Computed values

orthorhombic antipolar Hf₀.₅Zr₀.₅O₂ (space group No. 61, Pbca) containing strontium on 3.12% of its cation sites and charge-balancing oxygen vacancies on 1.56% of its O sites (clamped to the polar phase's (111) plane at +3% biaxial strain, in its own lowest orientation, one quasi-random Zr16Hf15SrO63 cell) was studied in r2SCAN+rVV10, where its average Bader charge per Sr atom equals 1.61 e, its average Bader charge per Hf atom equals 2.73 e, its average Bader charge per Zr atom equals 2.69 e and its average Bader charge per O atom equals -1.36 e.